Calculated properties

cubic La3Sn (space group Pm-3m), (110) slab, terminated by half a plane of La, with LaSn beneath / DFT (r2SCAN) / displacement of surface lanthanum atoms away from the middle of the slab -0.17 Å
rhombohedral Sr2Zr7O16 (space group R-3), Al substitutional on Zr, site 18f at 0.0 0.37 0.89, in the growth that favours it most / r²SCAN with HSE06 band edges / formation energy ΔEf with the Fermi level at the center of the bandgap 0.49 eV
Cd2Si2AsP3 (space group C2), (001) surface, ending in half a plane of As over Cd, from the bulk band edges / DFT (r2SCAN) / electron affinity (EA) 3.41 eV
monoclinic Ba8SrMg2 (space group C2/m), (51-1) slab, Ba-terminated, with Ba2Mg beneath / DFT (r2SCAN) / γ_surf 0.32 J m-2